{"compound": "Rh₃W", "space_group": "P6₃/mmc", "system": "(101̄0) face, thickness t = 4.7 Å", "method": "DFT (PBEsol)", "surface energy [J/m²]": 2.79}
{"compound": "NaRbS", "space_group": "P4/nmm", "system": "(100) face, thickness t = 11.6 Å", "method": "hybrid DFT (HSE06)", "surface energy [J/m²]": 0.37}
{"compound": "hafnium dioxide (HfO₂)", "space_group": "P4₂/nmc", "system": "(101) face, thickness t = 14.6 Å", "method": "DFT (LDA)", "remark": "doubtful: it includes the strain energy of another functional's geometry", "surface energy [J/m²]": 1.50}
{"compound": "ZnCaGe", "space_group": "P6̄2m", "system": "(101̄0) face, thickness t = 11.9 Å", "method": "DFT (LDA)", "remark": "doubtful: it includes the strain energy of another functional's geometry", "surface energy [J/m²]": 1.18}
{"compound": "TaCo", "space_group": "Cmcm", "system": "(010) surface, 12.4 Å film", "method": "HISS", "remark": "doubtful: it includes the strain energy of another functional's geometry", "surface energy [J/m²]": 3.19}
{"compound": "Ga5P2Sb3", "space_group": "Imm2", "system": "(100) surface, 4.1 Å film", "method": "r2SCAN+SOC", "remark": "doubtful: it includes the strain energy of another functional's geometry", "surface energy [J/m²]": 0.49}
{"compound": "ZnCo₄", "space_group": "I4/m", "system": "(110) face, thickness t = 11.8 Å", "method": "MACE-MPA-0 (machine-learned potential)", "surface energy [J/m²]": 2.34}
{"compound": "RhRuTi₂", "space_group": "Fm3̄m", "system": "(110) face, thickness t = 4.3 Å", "method": "vdW-DF3-opt1", "remark": "doubtful: it includes the strain energy of another functional's geometry", "surface energy [J/m²]": 2.27}
{"compound": "Mo5Ir4Rh", "space_group": "P4/mmm", "system": "(110) surface, 7.7 Å film", "method": "hybrid DFT (HSE06)", "remark": "doubtful: it includes the strain energy of another functional's geometry", "surface energy [J/m²]": 3.49}
{"compound": "AlB2-type TiB2", "space_group": "P6/mmm", "system": "(10-11) surface, 6.1 Å film", "method": "DFT (LDA)", "remark": "doubtful: it includes the strain energy of another functional's geometry", "surface energy [J/m²]": 3.68}
{"compound": "Ir₄TiSc₃", "space_group": "P4/mmm", "system": "(110) face, thickness t = 10.9 Å", "method": "DFT (PBEsol)", "surface energy [J/m²]": 2.06}
{"compound": "SrYAuSe3", "space_group": "P21/m", "system": "(010) surface, 4.1 Å film", "method": "DFT (r2SCAN)", "surface energy [J/m²]": 0.55}
{"compound": "GaYb", "space_group": "Pm3̄m", "system": "(110) face, thickness t = 10.0 Å", "method": "DFT (PBEsol)", "remark": "doubtful: two programs disagree under PBEsol", "surface energy [J/m²]": 0.87}
{"compound": "Rh₃Mn₂Ge", "space_group": "Cmmm", "system": "(010) face, thickness t = 19.2 Å", "method": "hybrid DFT (HSE06)", "remark": "doubtful: it includes the strain energy of another functional's geometry", "surface energy [J/m²]": 1.79}
{"compound": "SnCa₃Se₄", "space_group": "P4/mmm", "system": "(110) face, thickness t = 5.9 Å", "method": "SCAN+rVV10", "remark": "doubtful: it includes the strain energy of another functional's geometry", "surface energy [J/m²]": 0.44}
{"compound": "zircon-type ScVO4", "space_group": "I41/amd", "system": "(110) surface, 9.6 Å film", "method": "BLYP", "remark": "doubtful: it includes the strain energy of another functional's geometry", "surface energy [J/m²]": 0.55}
{"compound": "HgCd₃SeTe₃", "space_group": "Cm", "system": "(010) face, thickness t = 4.5 Å", "method": "DFT (PBEsol)", "surface energy [J/m²]": 0.20}
{"compound": "Ga₂Au₃Y", "space_group": "C2/m", "system": "(100) face, thickness t = 15.2 Å", "method": "DFT (r2SCAN)", "surface energy [J/m²]": 1.09}
{"compound": "Pd₃Sc₂Y", "space_group": "P4/mmm", "system": "(110) face, thickness t = 4.7 Å", "method": "HSEsol", "remark": "doubtful: it includes the strain energy of another functional's geometry", "surface energy [J/m²]": 1.21}
{"compound": "Sn₂MoO₆", "space_group": "P4₂/mnm", "system": "(001) face, thickness t = 14.6 Å", "method": "MACE-MPA-0 (machine-learned potential)", "surface energy [J/m²]": 0.95}
{"compound": "EuMoO4", "space_group": "I41/a", "system": "(001) surface, 11.5 Å film", "method": "PET-OMat-S (machine-learned potential)", "surface energy [J/m²]": 0.35}
{"compound": "Zn₃NiRh₂", "space_group": "P3̄m1", "system": "(101̄0) face, thickness t = 3.6 Å", "method": "HSE12s", "remark": "doubtful: it includes the strain energy of another functional's geometry", "surface energy [J/m²]": 1.93}
{"compound": "PtCaBa", "space_group": "P4/nmm", "system": "(100) face, thickness t = 9.4 Å", "method": "optPBE-vdW", "remark": "doubtful: it includes the strain energy of another functional's geometry", "surface energy [J/m²]": 0.49}
{"compound": "Nb4Ru5Co", "space_group": "C2/m", "system": "(110) surface, 11.9 Å film", "method": "PET-OMat-S (machine-learned potential)", "surface energy [J/m²]": 2.50}
{"compound": "MoPt2Ag", "space_group": "P4/mmm", "system": "(110) surface, 3.9 Å film", "method": "hybrid DFT (HSE06)", "remark": "doubtful: it includes the strain energy of another functional's geometry", "surface energy [J/m²]": 2.03}
{"compound": "NiPt₄Co₂Fe₃", "space_group": "Pmm2", "system": "(110) face, thickness t = 4.3 Å", "method": "EAM (force field)", "surface energy [J/m²]": 2.31}
{"compound": "PdRhFe", "space_group": "P4/nmm", "system": "(110) face, thickness t = 5.7 Å", "method": "hybrid DFT (HSE06)", "remark": "doubtful: it includes the strain energy of another functional's geometry", "surface energy [J/m²]": 1.82}
{"compound": "TaPt8", "space_group": "I4/mmm", "system": "(001) surface, 5.9 Å film", "method": "HISS", "remark": "doubtful: it includes the strain energy of another functional's geometry", "surface energy [J/m²]": 2.44}
{"compound": "NiTa", "space_group": "P4/nmm", "system": "(001) face, thickness t = 17.3 Å", "method": "hybrid DFT (HSE06)", "remark": "doubtful: it includes the strain energy of another functional's geometry", "surface energy [J/m²]": 3.63}
{"compound": "Mg₃Se₂Te", "space_group": "Cc", "system": "(010) face, thickness t = 13.0 Å", "method": "PET-OMat-S (machine-learned potential)", "surface energy [J/m²]": 0.36}
{"compound": "AlHf₄P", "space_group": "P4/mcc", "system": "(101) face, thickness t = 4.1 Å", "method": "hybrid DFT (HSE06)", "remark": "doubtful: it includes the strain energy of another functional's geometry", "surface energy [J/m²]": 1.97}
{"compound": "TiNb2Ga4", "space_group": "I4/mmm", "system": "(101) surface, 4.2 Å film", "method": "hybrid DFT (HSE06)", "remark": "doubtful: it includes the strain energy of another functional's geometry", "surface energy [J/m²]": 1.59}